First-principles data

[WC] MnCoIn (space group I4mm, #107): D(E) averaged from about 0.2 eV below to about 0.2 eV above E_F = 0.703 states/eV per atom, Fermi velocity averaged over the Fermi surface = 3.108 10⁵ m/s, spin polarization P close to the Fermi level = -36.30 %, highest spin moment of any atom = 3.224 μ_B